CuSb (P21/m), at 4 GPa by rMS-RPBEl -> D(E) averaged from about 0.2 eV below to about 0.2 eV above EF 0.389 states/eV per atom, average electron speed at the Fermi level 10.03 10⁵ m/s
SrCoCu4 (P-6m2) by DFT (r2SCAN) -> D(E) averaged from about 0.2 eV below to about 0.2 eV above EF 0.566 states/eV per atom, spin polarization near the Fermi level -38.23 %, largest single-site spin moment (m_max) 1.641 μ_B